hybrid DFT (HSE06) run on SiGeC2 (Ama2) (remark: doubtful: the cell and its end members may not have kept one structure) finished: mixing enthalpy with respect to Ama2 SiC and Ama2 GeC = 56.72 meV/atom